Calculated properties

## single Bi atom adsorbed on Rh(111), adsorbed without reacting with the surface
RPBE results
remark: the same calculation in r2SCAN+rVV10 missed its lab check
adsorption energy relative to the isolated gas-phase atom (positive = exothermic): 3.63 eV